DFT results

An ordered monolayer of the carboxylic acid C12H25NO2 (R-COOH → RCOO* + H*, R = 11-aminoundecyl, H* on a surface anion) on clean wurtzite ZnO(10-10) slab (areal density 3.98 nm⁻², 2-molecule supercell) was studied in rev-vdW-DF2, where its number of gauche bonds in the tails equals 0 per cell, its mean number of bonds to the surface equals 2 per molecule and its mean bond length from the molecule's O to the surface's Zn equals 2.08 Å.
An ordered monolayer of the carboxylic acid C13H26O2 (R-COOH → RCOO* + ½ H2, R = dodecyl) on clean TiC(100) (areal density 5.36 nm⁻², 1-molecule supercell) was studied in rev-vdW-DF2, where its number of gauche bonds in the tails equals 0 per cell, its mean number of bonds to the surface equals 2 per molecule and its mean bond length from the molecule's O to the surface's Ti equals 2.06 Å.
An ordered monolayer of the phosphonic acid C12H24F3O3P (R-PO(OH)2 → RPO3H* + H*, R = 12,12,12-trifluorododecyl, H* on a surface anion) on clean TiO2 anatase (101) (areal density 2.58 nm⁻², 1-molecule supercell) was studied in rev-vdW-DF2, where its number of gauche bonds in the tails equals 0 per cell, its mean number of bonds to the surface equals 2 per molecule and its mean bond length from the molecule's O to the surface's Ti equals 2.01 Å.
An ordered monolayer of the thiol C12H26S (R-SH → RS* + H*, R = dodecyl, H* on a surface anion) on bare RuO2(110) (2.55 molecules per nm², 1 per cell) was studied in rev-vdW-DF2 (remark: r2SCAN+rVV10's magnetism here may be an artefact; without spin, though the layer may be magnetic), where its number of gauche bonds in the tails equals 0 per cell, its mean number of bonds to the surface equals 1 per molecule and its bond length from the molecule's S to the surface's Ru equals 2.32 Å.
An ordered monolayer of the sulfonic acid C12H26O3S (R-SO3H → RSO3* + H*, R = dodecyl, H* on a surface anion) on clean rutile SnO2(110) slab (areal density 2.33 nm⁻², 1-molecule supercell) was studied in rev-vdW-DF2 (remark: sensitive to the slab's thickness), where its number of gauche bonds in the tails equals 0 per cell, its mean number of bonds to the surface equals 2 per molecule and its mean bond length from the molecule's O to the surface's Sn equals 2.17 Å.
Within rev-vdW-DF2, an ordered monolayer of the phosphonic acid C11H26NO3P (R-PO(OH)2 → RPO3H* + ½ H2, R = 11-aminoundecyl) on clean Ni(111) (areal density 4.81 nm⁻², 1-molecule supercell) is found to have a number of gauche bonds in the tails of 0 per cell, a mean number of bonds to the surface of 2 per molecule and a mean bond length from the molecule's O to the surface's Ni of 1.97 Å.